DFT results

Q: What does PBEsol on HSE06 geometries give for arsenic at the silicon position complexed with chlorine at the carbon position in 4H-silicon carbide (4H polytype, charge +1, spin 1/2, on the hexagonal site of C and the hexagonal site of Si, about Cs symmetry, nucleus: Si with 4 C at 1.89 to 1.90 Å, 2.65 Å from the atom with the most spin)?
A: The net spin on the atom (in its Voronoi cell) is 0.046 electrons.